Relaxed structures from a DFT study of interstitial Ag at the Te core of the Frank partial of interstitial type in CdTe (F-43m)

They can include metastable forms and reference structures, such as a clean host or a free molecule. Learned potentials proposed many of the starting structures, and made any amorphous part.

The defect in the dipole's cell (AgCd312Te312, charge +1), relaxed in r2SCAN:
625
Lattice="24.1519 -24.6526 0.0031 23.9229 24.6526 -0.1369 0 0 18.5481" pbc="T T T"
Cd 41.632 2.279 -0.093
Te 33.548 3.311 -0.067
Cd 28.051 4.224 -0.051
Cd 35.854 5.054 -0.067
Te 19.869 7.131 -0.055
Te 28.048 7.081 -0.083
Cd 22.599 8.007 -0.069
Cd 30.725 8.1 -0.107
Te 22.673 10.856 -0.09
Cd 25.368 11.786 -0.104
Cd 17.401 12.18 -0.068
Cd 25.482 -22.239 0.016
Cd 27.924 -18.445 -0.01
Te 27.925 -15.628 -0.019
Cd 30.615 -14.786 -0.011
Te 14.68 -12.514 -0.006
Te 30.629 -11.969 -0.027
Te 22.632 -11.83 -0.029
Cd 33.392 -11.349 -0.047
Cd 17.237 -11.228 -0.017
Cd 25.303 -10.862 -0.03
Te 33.354 -8.502 -0.036
Te 17.331 -8.373 -0.02
Cd 12.02 -8.107 0.038
Te 25.341 -8.022 -0.034
Cd 36.131 -7.956 -0.015
Cd 19.926 -7.171 -0.029
Cd 28.047 -7.128 -0.033
Cd 6.751 -5.117 0.028
Te 36.078 -5.08 0.024
Te 19.953 -4.306 -0.034
Te 28.105 -4.277 -0.03
Cd 30.846 -3.44 -0.024
Cd 22.637 -3.321 -0.033
Te 6.713 -2.288 0.025
Cd 4.039 -1.387 0.01
Te 30.864 -0.554 0.006
Te 22.626 -0.463 -0.046
Cd 16.988 0.345 -0.005
Cd 33.591 0.345 -0.014
Cd 25.352 0.448 -0.028
Te 3.979 1.431 0.047
Te 17.01 3.336 0.032
Te 25.326 3.301 -0.049
Cd 19.75 4.254 -0.024
Te 9.023 5.24 -0.036
Te 11.851 8.486 0.032
Cd 14.677 8.77 -0.012
Te 14.622 11.63 -0.036
Te 12.148 -5.252 0.074
Cd 11.775 5.729 0.432
Ag 10.979 -1.424 0.509
Cd 37.721 1.989 1.066
Cd 40.483 -1.377 2.017
Te 43.102 -2.349 2.118
Cd 45.493 2.393 2.141
Cd 39.95 5.774 2.149
Cd 24.089 23.22 2.147
Te 40.229 -5.813 2.186
Cd 42.979 -5.153 2.172
Cd 8.08 -1.213 2.223
Cd 13.351 -0.902 2.184
Te 40.322 1.406 2.212
Te 8.231 1.591 2.2
Cd 32.146 4.274 2.247
Te 37.393 4.52 2.231
Te 32.107 7.178 2.211
Cd 26.678 8.013 2.235
Cd 34.56 8.683 2.157
Te 26.728 10.863 2.214
Te 18.638 11.066 2.248
Te 34.686 11.533 2.179
Cd 21.369 11.858 2.228
Cd 29.396 11.886 2.198
Te 21.4 14.692 2.204
Te 29.452 14.743 2.187
Cd 24.091 15.591 2.194
Cd 16.08 16.027 2.221
Cd 32.037 15.953 2.181
Te 24.087 18.422 2.171
Cd 26.737 19.401 2.178
Te 24.204 -23.263 2.295
Te 21.384 -19.445 2.297
Cd 24.008 -18.43 2.295
Te 16.001 -16.06 2.305
Te 31.92 -15.771 2.302
Te 23.959 -15.603 2.294
Cd 18.597 -14.895 2.292
Cd 26.615 -14.643 2.293
Te 34.681 -12.338 2.302
Te 18.644 -12.058 2.291
Te 26.632 -11.815 2.291
Cd 13.284 -11.748 2.313
Cd 29.335 -10.954 2.292
Cd 21.261 -10.932 2.288
Te 37.423 -9.054 2.299
Te 13.427 -8.901 2.337
Te 21.308 -8.083 2.282
Te 29.364 -8.118 2.29
Cd 15.935 -7.509 2.284
Cd 32.112 -7.371 2.281
Cd 23.982 -7.093 2.285
Te 8.213 -5.86 2.316
Te 15.988 -4.638 2.251
Te 32.14 -4.505 2.296
Te 24.029 -4.242 2.278
Cd 18.567 -3.397 2.287
Cd 26.74 -3.331 2.288
Te 2.802 -2.416 2.314
Te 34.891 -0.89 2.348
Te 18.526 -0.507 2.26
Te 26.761 -0.476 2.285
Cd 29.489 0.425 2.321
Cd 21.234 0.467 2.265
Cd 5.488 2.381 2.252
Te 21.196 3.328 2.271
Te 29.449 3.29 2.268
Te 12.843 3.99 2.333
Cd 23.935 4.225 2.27
Cd 15.601 4.587 2.261
Te 5.048 5.184 2.293
Cd 7.686 6.073 2.298
Te 23.97 7.075 2.25
Te 15.836 7.494 2.281
Cd 18.593 8.212 2.26
Cd 10.52 9.504 2.328
Cd 13.338 12.739 2.286
Cd 10.736 -4.509 2.408
Cd 34.923 -3.828 2.36
Te 10.77 -1.723 3.14
Cd 37.067 0.024 3.998
Te 39.037 -2.053 4.344
Cd 44.369 -1.42 4.446
Cd 11.836 5.588 4.388
Cd 38.904 -4.839 4.504
Te 6.752 -2.262 4.505
Te 4.026 1.437 4.507
Te 44.266 1.387 4.457
Te 17.046 3.393 4.539
Te 41.377 5.078 4.476
Te 35.96 7.914 4.475
Cd 30.729 8.102 4.529
Cd 38.485 9.278 4.488
Te 22.68 10.865 4.547
Te 30.762 10.977 4.517
Cd 25.376 11.794 4.533
Cd 33.293 12.316 4.502
Te 25.417 14.635 4.512
Te 17.367 14.992 4.541
Cd 28.08 15.627 4.506
Cd 20.112 15.699 4.522
Te 20.114 18.515 4.491
Te 28.084 18.466 4.486
Cd 22.795 19.405 4.491
Te 22.843 22.233 4.468
Cd 25.522 -22.243 4.557
Te 25.296 -19.42 4.608
Cd 20.064 -18.52 4.616
Cd 27.93 -18.451 4.608
Te 19.994 -15.706 4.613
Te 27.919 -15.632 4.606
Cd 30.609 -14.792 4.61
Cd 22.625 -14.659 4.61
Te 14.686 -12.529 4.624
Te 30.624 -11.973 4.613
Te 22.628 -11.826 4.61
Cd 33.375 -11.311 4.62
Cd 17.241 -11.238 4.603
Cd 25.299 -10.857 4.609
Te 9.499 -9.492 4.64
Te 33.35 -8.474 4.612
Te 17.34 -8.384 4.583
Te 25.34 -8.017 4.607
Cd 36.133 -7.95 4.623
Cd 19.935 -7.185 4.602
Cd 28.047 -7.122 4.609
Cd 6.766 -5.093 4.612
Te 19.978 -4.319 4.584
Te 28.104 -4.271 4.611
Cd 14.655 -3.882 4.631
Cd 30.847 -3.441 4.616
Cd 22.657 -3.318 4.595
Cd 4.077 -1.382 4.612
Te 14.7 -0.95 4.6
Te 30.863 -0.554 4.648
Te 22.654 -0.46 4.574
Cd 33.589 0.347 4.629
Cd 17.238 0.485 4.599
Cd 25.375 0.452 4.6
Cd 41.614 2.278 4.558
Te 25.338 3.305 4.587
Te 33.548 3.312 4.571
Cd 28.06 4.228 4.586
Cd 19.801 4.28 4.579
Cd 35.852 5.056 4.571
Te 9.041 5.166 4.605
Te 19.879 7.15 4.582
Te 28.052 7.085 4.554
Cd 22.612 8.019 4.57
Te 11.84 8.39 4.595
Cd 14.653 8.747 4.573
Te 14.607 11.607 4.603
Cd 17.387 12.165 4.562
Cd 12.034 -8.163 4.671
Te 12.17 -5.319 4.707
Te 36.079 -5.074 4.665
Cd 9.118 2.388 4.788
Cd 37.711 1.991 5.675
Cd 40.469 -1.377 6.662
Cd 12.882 -0.421 6.679
Te 40.22 -5.819 6.824
Cd 42.969 -5.156 6.811
Te 43.087 -2.351 6.76
Cd 8.04 -1.388 6.814
Te 11.486 2.114 6.76
Cd 45.534 2.386 6.752
Te 12.994 4.481 6.846
Cd 39.942 5.774 6.788
Te 32.106 7.175 6.849
Cd 34.562 8.673 6.8
Te 34.685 11.521 6.818
Cd 29.397 11.887 6.835
Te 21.397 14.685 6.84
Te 29.449 14.742 6.824
Cd 24.089 15.589 6.829
Cd 32.023 15.978 6.812
Te 24.099 18.421 6.805
Cd 26.752 19.404 6.801
Cd 24.12 23.235 6.77
Te 24.254 -23.247 6.876
Te 21.381 -19.451 6.93
Te 29.204 -19.419 6.933
Cd 24 -18.43 6.92
Te 15.997 -16.06 6.946
Te 31.908 -15.783 6.931
Te 23.957 -15.604 6.927
Cd 18.591 -14.891 6.929
Cd 26.615 -14.648 6.923
Te 34.68 -12.389 6.92
Te 18.637 -12.054 6.925
Te 26.628 -11.817 6.928
Cd 29.33 -10.952 6.928
Cd 21.256 -10.931 6.929
Te 37.416 -9.067 6.935
Te 21.304 -8.08 6.925
Te 29.364 -8.116 6.929
Cd 15.969 -7.593 6.919
Cd 32.111 -7.364 6.938
Cd 23.978 -7.088 6.924
Te 8.186 -5.844 6.931
Te 16.082 -4.728 6.902
Te 32.144 -4.498 6.94
Te 24.024 -4.237 6.92
Cd 18.622 -3.402 6.909
Cd 26.737 -3.327 6.929
Te 2.835 -2.41 6.917
Te 18.627 -0.509 6.883
Te 26.754 -0.471 6.932
Cd 21.317 0.48 6.905
Te 40.299 1.405 6.859
Cd 5.054 2.425 6.921
Te 21.209 3.338 6.897
Te 29.448 3.29 6.909
Cd 23.948 4.232 6.904
Cd 32.147 4.272 6.887
Cd 15.963 4.534 6.903
Te 37.388 4.512 6.868
Cd 7.732 6.066 6.923
Te 23.976 7.081 6.888
Te 15.797 7.45 6.908
Cd 26.685 8.017 6.873
Cd 18.576 8.197 6.895
Cd 10.515 9.438 6.895
Te 26.729 10.865 6.852
Te 18.624 11.05 6.882
Cd 21.36 11.848 6.863
Cd 13.33 12.727 6.922
Cd 16.072 16.02 6.856
Cd 13.292 -11.786 6.951
Te 13.446 -8.944 6.97
Cd 10.719 -4.481 6.971
Cd 34.927 -3.816 6.999
Te 34.911 -0.877 6.987
Cd 29.483 0.425 6.961
Te 7.681 1.403 6.964
Te 10.657 -1.769 7.648
Cd 37.068 0.035 8.675
Te 14.736 -1.009 8.854
Te 39.032 -2.058 8.991
Cd 38.903 -4.844 9.146
Cd 44.375 -1.417 9.075
Te 44.293 1.392 9.074
Cd 9.35 2.286 9.095
Te 41.378 5.081 9.112
Cd 11.732 5.724 9.118
Te 35.962 7.904 9.116
Cd 38.485 9.27 9.136
Cd 33.289 12.321 9.133
Te 25.409 14.629 9.15
Cd 28.071 15.62 9.14
Te 20.117 18.518 9.124
Te 28.071 18.458 9.125
Cd 22.798 19.411 9.117
Te 22.852 22.239 9.081
Cd 25.39 -22.239 9.244
Te 25.274 -19.413 9.244
Cd 20.064 -18.516 9.249
Cd 27.906 -18.439 9.241
Te 19.991 -15.702 9.25
Te 27.914 -15.623 9.246
Cd 30.605 -14.786 9.24
Cd 22.625 -14.661 9.246
Te 30.626 -11.971 9.246
Te 22.625 -11.827 9.248
Cd 25.295 -10.857 9.245
Te 33.353 -8.512 9.248
Te 17.352 -8.405 9.245
Te 25.334 -8.017 9.245
Cd 19.936 -7.177 9.247
Cd 28.041 -7.122 9.246
Te 19.975 -4.309 9.244
Te 28.101 -4.272 9.249
Cd 14.634 -3.898 9.183
Cd 22.656 -3.317 9.243
Te 6.738 -2.294 9.195
Te 22.648 -0.457 9.248
Cd 17.23 0.381 9.196
Te 3.863 1.394 9.234
Cd 41.641 2.283 9.175
Te 17.093 3.333 9.233
Te 25.33 3.306 9.231
Te 33.547 3.308 9.211
Cd 28.054 4.227 9.225
Cd 19.844 4.271 9.227
Cd 35.857 5.042 9.213
Te 9.028 5.076 9.229
Te 19.869 7.142 9.217
Te 28.051 7.083 9.193
Cd 22.605 8.016 9.204
Cd 30.727 8.1 9.167
Te 11.845 8.486 9.238
Cd 14.678 8.745 9.229
Te 22.671 10.862 9.185
Te 30.761 10.975 9.154
Te 14.619 11.606 9.235
Cd 25.369 11.788 9.17
Cd 17.396 12.171 9.199
Te 17.368 14.996 9.176
Cd 20.114 15.701 9.156
Te 14.687 -12.537 9.276
Cd 33.391 -11.361 9.254
Cd 17.246 -11.258 9.254
Te 9.495 -9.489 9.263
Cd 12.039 -8.177 9.284
Cd 36.129 -7.959 9.259
Te 12.163 -5.342 9.275
Cd 6.756 -5.109 9.252
Te 36.077 -5.084 9.299
Cd 30.843 -3.439 9.257
Cd 4.073 -1.425 9.252
Te 30.859 -0.553 9.286
Cd 33.587 0.343 9.264
Cd 25.371 0.453 9.255
Cd 37.738 1.981 10.367
Te 11.879 1.985 11.084
Cd 13.479 -0.496 11.231
Cd 40.486 -1.376 11.295
Cd 42.976 -5.156 11.447
Te 43.106 -2.35 11.397
Te 7.826 1.486 11.409
Cd 45.476 2.392 11.415
Te 13.023 4.513 11.43
Cd 39.955 5.774 11.433
Cd 34.559 8.678 11.433
Cd 32.031 15.96 11.448
Te 24.083 18.42 11.442
Cd 26.735 19.394 11.438
Cd 24.087 23.223 11.41
Te 29.192 -19.436 11.547
Te 31.916 -15.784 11.547
Te 40.226 -5.824 11.461
Te 16.031 -4.708 11.508
Cd 8.025 -1.299 11.48
Te 40.348 1.408 11.49
Cd 5.163 2.401 11.502
Te 29.444 3.29 11.547
Cd 32.143 4.271 11.524
Te 37.397 4.52 11.513
Cd 15.962 4.578 11.544
Cd 7.706 6.071 11.536
Te 23.966 7.073 11.524
Te 32.105 7.175 11.486
Cd 26.676 8.011 11.51
Cd 18.596 8.212 11.54
Te 26.726 10.86 11.488
Te 18.626 11.06 11.523
Te 34.681 11.527 11.452
Cd 21.362 11.852 11.505
Cd 29.393 11.885 11.472
Te 21.391 14.686 11.478
Te 29.449 14.741 11.457
Cd 24.083 15.589 11.466
Cd 16.071 16.015 11.495
Te 24.187 -23.26 11.566
Te 21.373 -19.444 11.57
Cd 23.995 -18.427 11.564
Te 16.002 -16.06 11.593
Te 23.953 -15.602 11.566
Cd 18.598 -14.894 11.575
Cd 26.609 -14.642 11.563
Te 34.684 -12.421 11.576
Te 18.639 -12.057 11.579
Cd 13.285 -11.771 11.593
Te 26.627 -11.814 11.564
Cd 29.33 -10.954 11.563
Cd 21.257 -10.931 11.569
Te 37.415 -9.076 11.57
Te 13.43 -8.927 11.609
Te 21.302 -8.08 11.569
Te 29.361 -8.119 11.563
Cd 15.952 -7.57 11.551
Cd 32.112 -7.38 11.564
Cd 23.977 -7.091 11.566
Te 8.203 -5.856 11.564
Cd 10.77 -4.579 11.592
Te 32.138 -4.513 11.573
Te 24.023 -4.24 11.566
Cd 34.919 -3.834 11.635
Cd 18.579 -3.406 11.559
Cd 26.736 -3.33 11.569
Te 2.799 -2.422 11.556
Te 34.886 -0.897 11.625
Te 18.529 -0.509 11.568
Te 26.753 -0.475 11.578
Cd 29.481 0.425 11.601
Cd 21.24 0.463 11.558
Te 21.188 3.327 11.566
Cd 23.933 4.223 11.551
Te 15.818 7.48 11.56
Cd 10.534 9.399 11.617
Cd 13.328 12.717 11.556
Te 10.841 -1.727 11.707
Cd 37.061 0.022 13.274
Te 39.034 -2.055 13.617
Cd 44.382 -1.421 13.722
Te 14.619 -1.037 13.745
Te 22.86 22.236 13.744
Cd 38.903 -4.842 13.777
Cd 14.663 -3.898 13.838
Te 6.724 -2.292 13.786
Te 3.937 1.422 13.844
Te 44.288 1.388 13.751
Cd 41.635 2.276 13.842
Te 33.549 3.312 13.846
Cd 35.853 5.06 13.848
Te 41.384 5.076 13.757
Te 28.046 7.079 13.828
Te 35.959 7.918 13.752
Cd 22.601 8.008 13.843
Cd 30.724 8.098 13.803
Cd 38.482 9.288 13.774
Te 22.672 10.856 13.822
Te 30.759 10.973 13.79
Cd 25.369 11.786 13.806
Cd 17.366 12.149 13.842
Cd 33.289 12.318 13.772
Te 25.407 14.627 13.783
Te 17.357 14.978 13.815
Cd 28.069 15.617 13.772
Cd 20.102 15.693 13.796
Te 20.115 18.511 13.764
Te 28.065 18.457 13.758
Cd 22.796 19.407 13.765
Cd 25.447 -22.244 13.864
Te 25.284 -19.418 13.876
Cd 20.069 -18.519 13.898
Cd 27.918 -18.445 13.869
Te 19.997 -15.705 13.895
Te 27.917 -15.628 13.876
Cd 30.607 -14.794 13.862
Cd 22.629 -14.661 13.89
Te 14.68 -12.517 13.919
Te 30.63 -11.975 13.875
Te 22.628 -11.827 13.888
Cd 33.394 -11.353 13.892
Cd 17.237 -11.231 13.893
Cd 25.299 -10.861 13.886
Te 9.491 -9.488 13.909
Te 33.354 -8.508 13.882
Te 17.326 -8.376 13.889
Cd 12.023 -8.145 13.917
Te 25.338 -8.021 13.883
Cd 36.131 -7.96 13.894
Cd 19.922 -7.178 13.886
Cd 28.044 -7.126 13.884
Te 12.14 -5.298 13.949
Cd 6.751 -5.119 13.861
Te 36.079 -5.085 13.936
Te 19.957 -4.311 13.88
Te 28.102 -4.276 13.887
Cd 30.844 -3.443 13.89
Cd 22.639 -3.319 13.88
Cd 4.052 -1.398 13.858
Te 30.859 -0.556 13.923
Te 22.617 -0.46 13.885
Cd 33.584 0.345 13.903
Cd 17.134 0.419 13.897
Cd 25.346 0.447 13.889
Cd 8.861 2.266 13.87
Te 25.322 3.3 13.872
Te 17.014 3.366 13.909
Cd 28.047 4.223 13.863
Cd 19.786 4.264 13.885
Te 8.914 5.095 13.875
Cd 11.697 5.391 13.936
Te 19.866 7.137 13.86
Te 11.825 8.25 13.893
Cd 14.621 8.721 13.889
Te 14.586 11.577 13.874
Te 11.675 1.914 14.122
Cd 11.757 -0.903 14.231
Cd 37.717 1.992 14.943
Cd 40.475 -1.379 15.932
Te 43.093 -2.352 16.032
Te 40.221 -5.821 16.095
Cd 42.971 -5.157 16.084
Te 40.302 1.403 16.131
Cd 45.55 2.382 16.058
Te 37.393 4.511 16.142
Cd 39.946 5.776 16.066
Te 32.105 7.178 16.122
Cd 26.672 8.003 16.147
Cd 34.558 8.685 16.072
Te 26.718 10.852 16.125
Te 34.685 11.535 16.091
Cd 21.367 11.857 16.14
Cd 29.386 11.867 16.11
Te 21.401 14.692 16.113
Te 29.424 14.721 16.097
Cd 24.093 15.593 16.103
Cd 32 15.925 16.091
Cd 16.07 16.018 16.131
Te 24.104 18.426 16.08
Cd 26.756 19.411 16.082
Cd 24.135 23.232 16.052
Te 24.272 -23.247 16.22
Te 21.392 -19.454 16.208
Te 29.184 -19.405 16.203
Cd 24.012 -18.433 16.202
Te 16 -16.058 16.225
Te 31.908 -15.734 16.196
Te 23.966 -15.607 16.204
Cd 18.593 -14.885 16.21
Cd 26.626 -14.654 16.205
Te 34.689 -12.436 16.196
Te 18.635 -12.047 16.212
Te 26.634 -11.823 16.201
Cd 13.277 -11.733 16.232
Cd 29.337 -10.963 16.197
Cd 21.256 -10.93 16.206
Te 37.414 -9.07 16.207
Te 21.3 -8.08 16.203
Te 29.367 -8.124 16.198
Cd 15.94 -7.545 16.211
Cd 32.114 -7.371 16.197
Cd 23.975 -7.091 16.2
Te 8.104 -5.896 16.22
Te 16.016 -4.682 16.193
Te 32.145 -4.505 16.208
Te 24.018 -4.241 16.198
Cd 18.569 -3.39 16.192
Cd 26.731 -3.332 16.204
Te 2.857 -2.402 16.207
Cd 7.811 -1.359 16.166
Te 18.495 -0.503 16.222
Te 26.748 -0.477 16.206
Cd 29.476 0.423 16.235
Cd 21.206 0.461 16.197
Te 7.679 1.442 16.238
Cd 5.051 2.44 16.211
Te 21.168 3.324 16.205
Te 29.445 3.289 16.181
Cd 23.913 4.216 16.187
Cd 32.144 4.273 16.159
Cd 7.694 6.13 16.189
Te 23.963 7.067 16.161
Te 15.819 7.495 16.204
Cd 18.594 8.218 16.182
Cd 10.544 9.373 16.195
Te 18.631 11.066 16.159
Cd 13.327 12.725 16.198
Te 13.407 -8.884 16.255
Cd 10.669 -4.706 16.282
Cd 34.926 -3.823 16.27
Te 34.907 -0.884 16.256
Cd 15.89 4.571 16.28
Te 10.545 -1.877 16.49
Te 12.963 4.682 16.495
Te 12.029 2.126 17.057
Cd 37.069 0.031 17.93
Te 14.431 -0.881 18.226
Cd 9.358 2.491 18.226
Te 39.033 -2.058 18.259
Cd 44.382 -1.421 18.349
Cd 38.904 -4.844 18.417
Te 44.285 1.388 18.363
Te 41.385 5.078 18.385
Te 35.961 7.915 18.386
Cd 38.481 9.291 18.403
Te 30.762 10.976 18.428
Cd 33.292 12.324 18.411
Te 25.409 14.628 18.424
Cd 28.07 15.619 18.42
Cd 20.12 15.706 18.431
Te 20.122 18.522 18.398
Te 28.065 18.46 18.409
Cd 22.803 19.411 18.395
Te 22.86 22.238 18.361
Te 25.29 -19.416 18.526
Cd 20.073 -18.52 18.524
Te 19.999 -15.707 18.522
Cd 22.631 -14.664 18.521
Te 9.5 -9.481 18.542
Cd 14.623 -3.722 18.465
Te 17.375 15.006 18.45
